r²SCAN+rVV10 with HSE06 band edges run on I41/amd LuVO4(110) on P21/m ZrS3(001) finished: valence-band offset (film minus the substrate) = -1.92 eV, conduction-band offset (film minus the substrate) = 0.53 eV
r²SCAN+rVV10 with HSE06 band edges run on tetragonal AlInP₂(100) [zincblende (110)]/tetragonal ZnSnP₂(110) interface (remark: not checked against measurements) finished: valence-band offset (film minus the substrate) = -0.30 eV, conduction-band offset (film minus the substrate) = 0.17 eV
r²SCAN+rVV10 with dielectric-dependent hybrid r²SCAN band edges run on cubic InAs(110)/tetragonal AgAlTe₂(110) interface, coincidence cell 2 (remark: this method missed its lab check) finished: valence-band offset (film minus the substrate) = 0.40 eV, conduction-band offset (film minus the substrate) = -1.60 eV
r²SCAN+rVV10 with HSE06 band edges run on cubic Na₂S(110)/tetragonal Cu₂CdSnTe₄(001) interface finished: valence-band offset (film minus the substrate) = -1.42 eV, conduction-band offset (film minus the substrate) = 1.65 eV
r²SCAN+rVV10 with HSE06 band edges run on trigonal Si₃N₄(101̄0)/cubic KF(100) interface finished: valence-band offset (film minus the substrate) = 2.95 eV, conduction-band offset (film minus the substrate) = 0.69 eV
r²SCAN+rVV10 with dielectric-dependent hybrid r²SCAN band edges run on tetragonal CuGaSe₂(110)/tetragonal ZnGeP₂(110) interface (remark: not checked against measurements) finished: valence-band offset (film minus the substrate) = 0.07 eV, conduction-band offset (film minus the substrate) = -0.49 eV
r²SCAN+rVV10 with HSE06 band edges run on tetragonal InGaSb₂(100) [zincblende (110)]/rhombohedral CaPtF₆(011̄2) interface finished: valence-band offset (film minus the substrate) = 3.99 eV, conduction-band offset (film minus the substrate) = -0.55 eV
r²SCAN+rVV10 with HSE06 band edges run on Pmn21 Cu2MgSiSe4(110) on P4/nmm BaHI(001) finished: valence-band offset (film minus the substrate) = 0.79 eV, conduction-band offset (film minus the substrate) = -0.58 eV